First-principles data

hybrid DFT (HSE06) run on aluminum-vacancy–hydrogen complex near the interface of an amorphous Al2O3 film on amorphous InGaZnO4, 1.8 Å into the amorphous Al2O3 from interface 1 (remark: one site in one model; shallow levels aren't counted; the passivant doesn't stay bonded at the defect; its depth differs with its charge) finished: stable charge state at the a-InGaZnO4 VBM = 0.00 e, thermodynamically stable charge state for E_F at the a-InGaZnO4 CBM = -2 e